Calculated properties

At the SCAN level, the point defect As_Si (next to 3 Pb and 1 Si) in PbSi3 in No. 160 (doped with 4.76% arsenic) (remark: doubtful) shows a density of states within about 0.4 eV of the Fermi level of 0.170 states/eV per atom.
According to r²SCAN, Sr in Fm-3m has a density of states within about 0.4 eV of the Fermi level of 1.192 states/eV per atom.
At the PW91 level, a neutral Ti-on-Zr antisite in TiZrN2 in R-3m (28-atom cell) shows a density of states within about 0.4 eV of the Fermi level of 0.423 states/eV per atom.
According to PBE, Ga2NbScSb2 in No. 6 has a density of states within about 0.4 eV of the Fermi level of 0.425 states/eV per atom.
According to r²SCAN+rVV10, the point defect O_i[0] in WB in No. 15 (32-atom supercell) has a density of states within about 0.4 eV of the Fermi level of 0.285 states/eV per atom.
At the rev-vdW-DF2 level, Cl substituting for Se (next to 3 W) in WTaSe2Te2 in P3m1 (1 in 8) shows a density of states within about 0.4 eV of the Fermi level of 0.492 states/eV per atom.
According to BLYP, NiAs-type PtSn in P63/mmc has a density of states within about 0.4 eV of the Fermi level of 0.400 states/eV per atom.
At the r²SCAN+D3(BJ) level, MoTaS2Se2 in No. 187 (remark: doubtful) shows a density of states within about 0.4 eV of the Fermi level of 0.372 states/eV per atom.
At the PBE level, S substituting for Te (5-fold site) in a sheet of LaTe3 (1 in 24) shows a density of states within about 0.4 eV of the Fermi level of 0.253 states/eV per atom.
According to PBE, ZnCuAg in No. 74 has a density of states within about 0.4 eV of the Fermi level of 0.328 states/eV per atom.
At the PBEsol level, Sn2HgAg5 in No. 6 shows a density of states within about 0.4 eV of the Fermi level of 0.255 states/eV per atom.
According to r²SCAN, the point defect C_N[0] in Nb2CN in No. 166 (28-atom supercell) has a density of states within about 0.4 eV of the Fermi level of 0.319 states/eV per atom.
According to PBEsol, Cr4InAgSe8 in No. 216 (remark: doubtful) has a density of states within about 0.4 eV of the Fermi level of 0.122 states/eV per atom and a spin polarisation near the Fermi level of 51.64 %.
At the LDA level, a neutral As-on-Zr antisite in TiP-type ZrAs in P63/mmc (32-atom cell) shows a density of states within about 0.4 eV of the Fermi level of 0.377 states/eV per atom.
According to GFN1-xTB (tight binding), Si2CGe in No. 8 has a density of states within about 0.4 eV of the Fermi level of 0.091 states/eV per atom.
According to PBE, the point defect V_Pd[0] in Pd3NaO4 in No. 223 (32-atom supercell) (remark: doubtful) has a density of states within about 0.4 eV of the Fermi level of 0.658 states/eV per atom.
At the WC level, the point defect V_Au[0] (site 3 of 3) in Sn6CuAu5 in No. 148 (24-atom supercell) shows a density of states within about 0.4 eV of the Fermi level of 0.368 states/eV per atom.
At the PBE level, Sc6B2TlSn in No. 225 shows a density of states within about 0.4 eV of the Fermi level of 0.522 states/eV per atom.
According to PBE+SOC, Au substituting for Cu in NiCuSi in F-43m (1 in 8) has a density of states within about 0.4 eV of the Fermi level of 0.478 states/eV per atom.
At the PBEsol level, the point defect S_N (site 2 of 3) in Zr3HfCN3 in No. 160 (1/12 substitution) shows a density of states within about 0.4 eV of the Fermi level of 0.266 states/eV per atom.
At the r²SCAN+D4 level, a neutral N interstitial in LiC6 in P6/mmm (42-atom cell) (remark: doubtful) shows a density of states within about 0.4 eV of the Fermi level of 0.167 states/eV per atom.
At the PBEsol+SOC level, Y substituting for Hf (next to 4 C and 2 N) in Hf4C3N in Pm-3m (25% Y) shows a density of states within about 0.4 eV of the Fermi level of 0.144 states/eV per atom.
According to PBE, the point defect C_i[0] in Cr23C6-type Co23B6 (29-atom supercell) has a density of states within about 0.4 eV of the Fermi level of 1.054 states/eV per atom, a spin polarisation near the Fermi level of -55.09 %, a net spin moment of the cell of 27.02 μB and a largest spin moment on one atom of 1.920 μB.
According to PBEsol+U, Zr6Co4GeSi5 in Cm has a density of states within about 0.4 eV of the Fermi level of 0.733 states/eV per atom.